First-principles data

r²SCAN with HSE06's shift predicts that a-Hf₂₅Al₇.₂Nb₂.₁O₆₅.₈ (remark: a learned potential made the glass) has a calculated Tauc gap of 4.65 eV and an index of refraction at 633 nm of 2.056.